Q: What does r²SCAN molecular dynamics give for one impact of a neutral 25 eV Ar atom on clean Si₀.₅Ge₀.₅(100)-p(2×2) surface with buckled dimers (normally incident, aimed 0.80 Å from a top-layer Ge atom and 1.81 Å from one 1.5 Å deep, substrate temperature 0 K, depths relative to the highest substrate atom, negative above it) (remark: one trajectory, not a mean)?
A: The potential energy gain after 520.4 fs is 8.85 eV.

Q: What does r²SCAN molecular dynamics give for the recoil ejection of O from the surface of fluorinated anatase TiO2(001), with 4.7 terminal F per nm² (kick along the outward normal to the O atom, which has 3 O-Ti bonds to the surface and lies 1.90 Å below the highest atom, 1.28 nm² cell at 0 K, one trajectory after a recoil of 13.44 eV)?
A: The potential energy gain after 48.29 fs is 10.05 eV and the potential energy gain after 65.35 fs is 11.14 eV.

Task: estimate the r²SCAN molecular dynamics result for one impact of a neutral 15 eV Ar atom on bare amorphous InGaZnO4 (incident along the normal, aimed at a point 0.1 Å from the middle of the widest gap between the top atoms, on a line that passes 1.13 Å from O 1.8 Å below the top and 1.83 Å from Zn 2.4 Å below the top, slab at 0 K, depths below the host's highest atom, negative above it) (remark: the total energy wasn't well conserved; one trajectory, not a mean; a learned potential made the glass).
Answer: potential energy gain after 1.3 fs -0.02 eV, potential energy gain after 8.9 fs 0.12 eV, potential energy gain after 16.7 fs 1.18 eV, potential energy gain after 25.1 fs 3.61 eV, potential energy gain after 34.9 fs 3.24 eV and potential energy gain after 46.1 fs 4.79 eV

Q: What does r²SCAN molecular dynamics give for the recoil ejection of Cl from the surface of Si(110), with one H on each top Si atom, then modified (added HCl: 2.4 per nm²) (kick along the outward normal to the Cl atom, which has 1 Cl-Si bond to the surface and lies 1.01 Å below the highest atom, 1.25 nm² cell at 0 K, one trajectory after a recoil of 9.322 eV)?
A: The potential energy gain after 7.6 fs is 0.22 eV, the potential energy gain after 15.4 fs is 0.79 eV, the potential energy gain after 22.2 fs is 1.45 eV, the potential energy gain after 30.88 fs is 2.30 eV, the potential energy gain after 40.28 fs is 3.01 eV and the potential energy gain after 50.56 fs is 3.74 eV.

Task: estimate the r²SCAN molecular dynamics result for the recoil ejection of SiF(NH2)2 from the surface of reconstructed amorphous Si₃N₄ with NH₂ and NH, plus 5.2 HF per nm² (11.61 eV of recoil energy imparted along the outward normal to the entire SiF(NH₂)₂ moiety, attached via 1 Si–N bond with its Si lying 1.87 Å beneath the topmost atom, 1.16 nm² simulation cell, 0 K, single run) (remark: a learned potential made the glass).
Answer: potential energy gain after 10.3 fs 1.29 eV, potential energy gain after 20.78 fs 2.80 eV, potential energy gain after 32.55 fs 4.35 eV, potential energy gain after 47.55 fs 6.06 eV, potential energy gain after 65.55 fs 7.05 eV and potential energy gain after 91.05 fs 8.31 eV

Task: estimate the r²SCAN molecular dynamics result for the recoil ejection of TiF2 from the surface of clean TiN(100) after replacing N with 3 F at 1.4 nm⁻² (outward-normal kick to the whole TiF₂ group incl. shared ligands, 4 Ti-N and 4 F-Ti bonds to the surface, Ti 1.79 Å below the highest atom, 0.71 nm² cell, 0 K, one trajectory, 9.158 eV recoil).
Answer: potential energy gain after 13.09 fs 1.11 eV, potential energy gain after 23.87 fs 2.41 eV, potential energy gain after 40.28 fs 4.03 eV, potential energy gain after 59.06 fs 5.38 eV, potential energy gain after 81.52 fs 6.38 eV and potential energy gain after 106.78 fs 6.59 eV

Q: What does r²SCAN molecular dynamics give for the recoil ejection of O from the surface of pristine (1̄11) facet of m-ZrO₂ (θ = 50° from the outward normal, φ random over open azimuths, highest atom O with 2 O-Zr surface bonds, E_R = 16.78 eV, 1.33 nm² cell, T = 0 K, one trajectory)?
A: The potential energy gain after 5.82 fs is 1.92 eV, the potential energy gain after 12.09 fs is 3.89 eV, the potential energy gain after 18.98 fs is 5.85 eV, the potential energy gain after 28.28 fs is 7.57 eV, the potential energy gain after 40.44 fs is 8.70 eV and the potential energy gain after 54.45 fs is 9.71 eV.

Q: What does r²SCAN molecular dynamics give for the recoil ejection of F from the surface of pristine Al(110) after an uptake of 8.9 F atoms nm⁻² (8.492 eV F recoil perpendicular to and away from the surface, outermost site, 1 F–Al surface bond, cell area 0.90 nm², 0 K, one run)?
A: The potential energy gain after 6.02 fs is 1.67 eV, the potential energy gain after 13.06 fs is 3.60 eV, the potential energy gain after 20.13 fs is 4.86 eV, the potential energy gain after 30.59 fs is 5.99 eV, the potential energy gain after 43.24 fs is 6.59 eV and the potential energy gain after 57.59 fs is 6.60 eV.